The reaction O-SiH(NMe2)(OH)* + H2O → O-SiH(OH)2* + HNMe2 (co-reactant's ligand exchange; following O-H* + SiH(NMe2)3 → O-SiH(NMe2)2* + HNMe2 and then O-SiH(NMe2)2* + H2O → O-SiH(NMe2)(OH)* + HNMe2; the grafted Si is bonded to one O of the surface) on α-cristobalite SiO2(101) surface with 4.9 single silanol groups/nm² (1.63 nm² cell) was studied in RPBE//r2SCAN+rVV10 (remark: r2SCAN+rVV10 missed its lab check on barriers; a higher saddle may lie on the way; the path ends above the lowest product, and the step's own rise may be far lower), where its overall barrier (largest rise from any state to a later one, desorption included) equals 0.84 eV.

Within rev-vdW-DF2//r2SCAN+rVV10, the etch step *Al + *OH + HCl(g) → *Al-Cl + H2O(g) (HCl turning OH into H2O; once the site has reacted with 1 HCl) on bare α-Al2O3(1-102) (1.22 nm² cell) (remark: not checked against measurements; a higher saddle may lie on the way; includes a rearrangement after desorption; the saddle covers only a later part of the step) is found to have an overall barrier (largest rise from any state to a later one, desorption included) of 1.46 eV.